Calculated properties

Formula  Space group  System  Method  Remark  Result
Na solute at the Σ5(210)[001] STGB in bcc Mo  -  one segregated atom for every 0.89 nm² of boundary  r2SCAN  this method missed its lab check  segregation energy at the most stable site, relative to a substitutional site in bulk Mo (negative = favorable segregation) -1.09 eV
cubic boron arsenide  F$\bar{4}$3m, cubic  $\mathrm{Hf_{i}}$, ground-state configuration along the migration path  PBEsol  not checked against measurements  lowest of the three principal elastic dipole components, charge +2, Fermi level pinned to the VBM (positive = lattice dilation) 21.5 eV; intermediate principal value of the force dipole tensor (elastic dipole, positive for dilation of the crystal) in the +2 charge state, E$_F$ at the valence band top 24.2 eV; maximum eigenvalue of the elastic dipole tensor P$_{ij}$ for q = +2 and E$_F$ = E$_{VBM}$ (positive = expansive) 24.2 eV